With r2SCAN meta-GGA, we obtain for Pt_{Cu} (site 2 of 4) in Cu9AuPd2 (P4/mmm, #123) (1-in-36 replacement) a DOS within ~0.4 eV of E_F of 0.308 states/eV per atom.
Calculations on Ga2Al2AsSb3 (P3m1) with DFT (PBEsol) yield a DOS within ~0.4 eV of E_F of 0.050 states/eV per atom.
Calculations on V_{Nb}^{0} (next to 4 C) in AlNb3C2N2 (P3m1, #156) (simulation box of 32 atoms) with OFR2 yield a DOS within ~0.4 eV of E_F of 0.418 states/eV per atom.
Calculations on N_{C} (site 2 of 8) in WSi7C8 (Pm, #6) (1-in-16 replacement) with r2SCAN+SOC yield a DOS within ~0.4 eV of E_F of 0.150 states/eV per atom.
Calculations on Ir3SeSTe4 (Cm, #8) with MS1 yield a DOS within ~0.4 eV of E_F of 0.202 states/eV per atom.
Calculations on GeSi3C3Sn (P3m1) with r2SCAN+SOC yield a DOS within ~0.4 eV of E_F of 0.115 states/eV per atom.
With HSE06 hybrid DFT, we obtain for ZnLa2Mg (P4/mmm, #123) a DOS within ~0.4 eV of E_F of 0.773 states/eV per atom.
With DFT (PBEsol), we obtain for Te_{Se} in Y4AsP2Se (P2/m, #10) (1-in-4 replacement) a DOS within ~0.4 eV of E_F of 0.231 states/eV per atom.
With rev-vdW-DF2, we obtain for Mg_{In} in Ga2In4PdLa (P4/mmm, #123) (1-in-16 replacement) a DOS within ~0.4 eV of E_F of 0.293 states/eV per atom.
With DFT (PBEsol), we obtain for In3CuAu12 (Amm2, #38) a DOS within ~0.4 eV of E_F of 0.307 states/eV per atom.
With HSE06 hybrid DFT, we obtain for SnRh5 (Cmmm, #65) a DOS within ~0.4 eV of E_F of 0.755 states/eV per atom.
With DFT (PBEsol), we obtain for ZnPd5Hf (P4/mmm, #123) a DOS within ~0.4 eV of E_F of 0.613 states/eV per atom.